DFT results

formula; system; functional; remark; result
amorphous SiO2 with 4.1 OH/nm²; "MoO2Cl2 adsorbed on a full inhibitor layer of octylphosphonic acid (bound by OctPO3H2 + OH* → PC8H18O3* + H2O; 4.1 per nm²), less one molecule per cell,, cell footprint 1.45 nm², gas pressure set to 10 Pa"; transition-state theory on HSE06-D3(BJ)//r²SCAN+rVV10; "not checked against measurements; one patch of a glass that a learned potential made; the reference layer relaxed to a lower form; the slab has a lower form; with estimated vibrations"; log10 of the equilibrium fractional coverage by the intact molecule at 400 °C, ignoring reactions -9.8
amorphous HfO2 with a surface F density of 6.7 nm⁻²; reaction Ru(tmm)(CO)3 → Ru(tmm)(CO)2* + CO (Ru(tmm)(CO)3 = tricarbonyl(trimethylenemethane)ruthenium), lateral cell area: 1.19 nm²; ωB97M-V//r²SCAN+rVV10; "r2SCAN+rVV10 missed its lab check on barriers; one patch of a glass that a learned potential made; the slab has a lower form"; "activation energy from the adsorbed state 1.84 eV; ΔE‡ relative to the separated reactants 0.75 eV"
bare TiN(100); "bis(acetylacetonato)dioxomolybdenum adsorbed on a full inhibitor layer of aniline (bound by aniline → C6H6N* + ½ H2; 4.5 per nm²), 1.78 nm² cell"; transition-state theory on r²SCAN+rVV10; "not checked against measurements; its electronic state is in doubt; with estimated vibrations"; log10(k_des/s⁻¹) for molecular desorption at 150 °C 11.8
pristine Ru(0001); "reaction [C5H14NSi]* + TiBr4 → Br* + [C5H14NSi]TiBr3* at a full inhibitor layer of (dimethylamino)trimethylsilane (bound by SiMe3(NMe2) → SiC5H14N* + ½ H2; 1.9 per nm²), lateral cell area: 1.57 nm²"; r²SCAN+rVV10; not checked against measurements; ΔE, separated reactants → adsorbed products -1.12 eV